DFT results

crystal  space group  theory  result
rhombohedral NiFe2(PO4)3  #167  r2SCAN+U  mean Bader charge on nickel atoms 1.47 e; mean Bader charge on iron atoms 2.07 e; mean Bader charge on phosphorus atoms 3.90 e; mean Bader charge on oxygen atoms -1.44 e
orthorhombic K2SbCl3F2  #19  DFT (r2SCAN)  mean Bader charge on potassium atoms 0.88 e; mean Bader charge on antimony atoms 1.97 e; mean Bader charge on chlorine atoms -0.73 e; mean Bader charge on fluorine atoms -0.78 e
orthorhombic Sc3Zr2In  #26  DFT (r2SCAN)  mean Bader charge on scandium atoms 1.12 e; mean Bader charge on zirconium atoms -0.76 e; mean Bader charge on indium atoms -1.83 e
orthorhombic K3Li2F6  #69  DFT (r2SCAN)  mean Bader charge on potassium atoms 0.88 e; mean Bader charge on lithium atoms 0.91 e; mean Bader charge on fluorine atoms -0.75 e